First-principles data

When Cu2RhMg3(110) surface [No. 123] (slab thickness = 4.4 Å) is calculated with HSE (remark: doubtful: it includes the strain energy of another functional's geometry), the surface formation energy is 1.20 J/m^2.

We ran LDA+SOC on AlAu(010) surface [No. 62] (slab thickness = 8.8 Å) (remark: doubtful) and found that its N(E) within ~0.2 eV of EF is 0.240 states/eV per atom.

We ran HISS on B19 RhMo(001) surface (slab thickness = 4.8 Å) and found that its N(E) within ~0.2 eV of EF is 1.030 states/eV per atom.

We ran HSE on a slab cut parallel to the (001) plane of In3Au4Pd2 (thickness: approx. 8 Å, indexing: ordered cell, substitution: Sn for outermost In) and found that its vacuum work function is 4.58 eV.

When SrBaLi4O4 [No. 12] is calculated with GGA-PBEsol, the bulk modulus B is 63 GPa.

We ran r²SCAN on NbHf3C2Si2(11-20) surface [No. 156] (slab thickness = 6.4 Å) and found that its N(E) within ~0.2 eV of EF is 0.522 states/eV per atom.

When RhCs4O4(100) surface [No. 87] (slab thickness = 4.3 Å) is calculated with GGA-PBEsol (remark: not the ground state), the largest on-site spin moment is 1.328 μB.

We ran HSE on Pd8BaP2 [No. 12] and found that its computed band gap Eg is 0.00 eV.

We ran LDA on β-MoSi2 [No. 180] and found that its computed energy of the lowest unoccupied state relative to the highest occupied state is 0.020 eV.

When Hf3TaSiC [Aem2] is calculated with r²SCAN, the cell volume per atom is 16.0 A^3/atom.

We ran WC on CrW3V4(110) surface [No. 123] (slab thickness = 4.3 Å) and found that its vacuum work function is 4.42 eV.

We ran HSEsol on GaInSSe2 [No. 160] and found that its computed band gap Eg is 1.33 eV.

We ran r²SCAN on a Ta dopant on a Zr site (TaZr) in ZrSrTeO6 [No. 149] (1 of 6 replaced) (remark: doubtful: the moment doesn't fit the electron count, so bands are partly filled on this k-mesh) and found that its total magnetization of the cell is 0.556 μB and its largest on-site spin moment is 0.079 μB.

We ran GGA-PBEsol on Al8Mo2Nb [No. 12] and found that its bulk modulus B is 143 GPa.

When the (010) surface of InGaAl3As5 [Cm] (8.1 Å film) is calculated with HSE, the computed band gap Eg is 1.78 eV.

We ran HSE on WV6O12(11-20) surface [No. 148] (slab thickness = 8.9 Å) and found that its largest on-site spin moment is 1.660 μB.